Calculated properties

Task: estimate the r²SCAN result for Ag₂₀Au₁₅Sn (space group Pmm2).
Answer: total magnetic moment per atom 0.00 μ_B/atom

Q: What does r2SCAN+rVV10 give for Cd4SeS3 (space group P-43m)?
A: The total magnetic moment per atom is 0.00 μ_B/atom.

Q: What does r2SCANh give for Y₃Bi₈ScTa₄O₂₈ (space group P2/m)?
A: The total magnetic moment per atom is 0.00 μ_B/atom.

Task: estimate the r²SCAN result for Tl4Nb4O13 (space group F-43m).
Answer: total magnetic moment per atom 0.10 μ_B/atom

Task: estimate the r²SCAN result for K₂Cu₂ThTe₄ (space group C2/m).
Answer: total magnetic moment per atom 0.00 μ_B/atom

Task: estimate the r²SCAN result for Ba₃OsN₃ (space group P6₃/m).
Answer: total magnetic moment per atom 0.00 μ_B/atom

Q: What does PBEsol give for Sc6O (space group P-31m)?
A: The total magnetic moment per atom is 0.00 μ_B/atom.

Q: What does r²SCAN give for LiHfGe (space group I4/mmm)?
A: The total magnetic moment per atom is 0.00 μ_B/atom.